Within GGA-PBEsol, O5Ta2 (Cmmm) (+1.5% uniaxial strain along [010], other dimensions held) (remark: doubtful) is found to have a mean electron effective mass of 0.40 electron masses.

Within GGA-PBEsol, Ga3AlO6 (Cm) (+3.6% uniaxial strain along [100], other dimensions held) is found to have a mean electron effective mass of 0.26 electron masses.

C7Si6Sn (R3m) was studied in PBEsol+D3, where its mean electron effective mass equals 0.40 electron masses.

Within GGA-PBEsol, cubic SrZrO3 (Pm-3m) is found to have a mean electron effective mass of 0.49 electron masses.

Ge3N8SiSn2 (Pm) (+1% uniaxial strain along [100]) was studied in GGA-PBEsol, where its mean electron effective mass equals 0.23 electron masses.

AsGa2P (Cm) (+0.8% uniaxial strain along [001]) was studied in GLLB-SC, where its mean electron effective mass equals 0.17 electron masses.

AlCu2GaO4 (Imm2) (-1% biaxial strain in the (001) plane) was studied in r²SCAN, where its mean electron effective mass equals 0.59 electron masses.

Within GGA-PBEsol, alpha-NaS (P-62m) (+2.4% biaxial strain in the (0001) plane) is found to have a mean electron effective mass of 0.37 electron masses.

O6SiSn2Zr (Amm2) was studied in GGA-PBEsol, where its mean electron effective mass equals 0.31 electron masses.

Within GGA-PBEsol, MnN2Si (Pna2_1) (-0.5% biaxial strain in the (010) plane) is found to have a mean electron effective mass of 3.59 electron masses.

Within PW91, In2GaAlO6 (P-6m2) (+1.5% shear strain between [0001] and [11-20]) is found to have a mean electron effective mass of 0.21 electron masses.

MgO2Sn (P2_1/m) was studied in r2SCAN+D3(BJ), where its mean electron effective mass equals 0.60 electron masses.

HfO2 (P42/nmc) (+3% biaxial strain in the (001) plane) was studied in AM05, where its mean electron effective mass equals 0.71 electron masses.

Within GGA-PBE, NaAlTe2 (I4/mcm) (+3% uniaxial strain along [100]) is found to have a mean electron effective mass of 0.30 electron masses.

Within PBE+D3(BJ), Cd4S3Se (R3m) (+2% biaxial strain in the (0001) plane) is found to have a mean electron effective mass of 0.09 electron masses.

chalcostibite CuSbS2 (Pnma) (-0.8% biaxial strain in the (001) plane) was studied in PBE+D3(BJ), where its mean electron effective mass equals 0.69 electron masses.